According to r²SCAN+rVV10, the band of the O-C stretch of CH3 bonded to O (the 3rd highest in wavenumber of 3 such; one mode per cell) at the reacting site before the step O-Hf(OMe)3* → O-HfH(OMe)2* + H2C=O (earlier: Hf(OMe)4 monomer binds at O-H and loses OMe as MeOH) on OH-terminated α-cristobalite SiO₂(101) with 4.9 single Si-OH groups per nm² (1.6 nm² cell) has a mean bond distance of the stretching bonds of 1.424 angstrom and a Cartesian harmonic force constant k coupling the two atoms along their bond of 20.4 eV/Å².